First-principles data

Cd3AsCl2Br [Pm], neutral Cl vacancy (2-fold site), 28-atom cell, from the pure elements | DFT-r2SCAN | formation energy: 3.14 eV
ordered Cd0.375Zn0.625Te [Pmm2] | TM | calculated widest gap near the Fermi level: 1.159 eV | calculated gap between filled and empty levels: 1.159 eV
Pt3PdS8 [R-3m] | DFT (LDA) | calculated smallest direct gap: 0.574 eV
B1 Ni1 Ta1(001) slab [Cmcm], 4.6-Å-thick slab | SG4 | surface energy: 3.56 J/m²
Ag1 Fr3 K2 P1 Sb1 [R3m] | DFT-PBEsol (remark: doubtful) | hole mass (harmonic mean over directions): 1.016 m_e
Fr1 H3 K2 [P-3m1] | DFT-HSE06 | lattice constant a: 4.203 Å | lattice constant c: 10.40 Å | density: 3.175 g/cm³ | mean distance to the nearest neighbour: 2.942 Å | shortest distance between two atoms: 2.897 Å
Cu2 Ni1 Zn3(110) slab [P4/mmm], 3.7-Å-thick slab | DFT-r2SCAN (remark: doubtful) | density of states within about 0.2 eV of the Fermi level: 0.438 states/eV per atom
Bi1 Pt28 Si41 [P-6] | DFT-PBEsol | density of states within about 0.4 eV of the Fermi level: 0.302 states/eV per atom
gallium vanadate (GaVO4) [Cmcm], (110)-oriented surface, 13.8-Å-thick slab | vdW-DF-C09 | electron affinity: 3.75 eV
corundum-type gallium oxide, P substitutional on O, 1/24 substitution | r2SCAN+D3(BJ) | net spin moment of the cell: 1 μB | largest spin moment on one atom: 0.369 μB
Mo5 V4 [I4/mmm] | PET-OMat-S (machine-learned potential) | volume: 14.7 Å³ per atom
Cr1 Cs2 F6(110) slab [Fm-3m], 12.6-Å-thick slab | DFT-r2SCAN | net magnetic moment: 0.22 μB per atom
Co1 La1 N3(010) slab [C2/m], 4.0-Å-thick slab | DFT-HSE06 | calculated smallest direct gap: 1.614 eV
In3 Ni2 [P-3m1], Mn substitutional on In (11-fold site), 1/18 substitution | DFT-PBEsol (remark: doubtful: the average over energy may be far from the value at the Fermi level itself, and can even change the other way) | density of states within about 0.4 eV of the Fermi level: 0.382 states/eV per atom
Al3 Ni1 Ti12 [P4/mmm], Cd substitutional on Al (site 2 of 2), 1/6 substitution | DFT-HSE06 | density of states within about 0.4 eV of the Fermi level: 0.856 states/eV per atom
Mg5Pd [P4/mmm], (101) surface, 12.4 Å film | SG4 (remark: doubtful: it includes the strain energy of another functional's geometry) | surface energy: 0.98 J/m²